AuSn5P4 (001) surface (No. 139), film thickness 13.8 Å by rev-vdW-DF2 (remark: doubtful: it includes the strain energy of another functional's geometry) → surface formation energy 0.54 J/m²
ordered Hf0.5Ti1.5P (100) surface (No. 107), film thickness 5.4 Å by r2SCAN+SOC (remark: doubtful: it includes the strain energy of another functional's geometry) → surface formation energy 2.09 J/m²
MgCd2Se3 (110) surface (No. 12), film thickness 11.2 Å by SevenNet-0+D3(BJ) (machine-learned potential) → surface formation energy 0.62 J/m²
SbGaS2Te (010) surface (No. 9), film thickness 18.6 Å by DFT-PBEsol → surface formation energy 0.12 J/m²
RuNi (11-20) surface (No. 156), film thickness 5.3 Å by DFT-r2SCAN → surface formation energy 2.80 J/m²
CaNi4Sn2 (101) surface (No. 140), film thickness 13.6 Å by DFT (LDA) (remark: doubtful: it includes the strain energy of another functional's geometry) → surface formation energy 1.53 J/m²
V3Cr2Ru (101) surface (No. 123), film thickness 11.0 Å by DFT-PBEsol → surface formation energy 3.49 J/m²
MnFeGa (110) surface (No. 107), film thickness 5.5 Å by PET-OMat-S (machine-learned potential) → surface formation energy 1.76 J/m²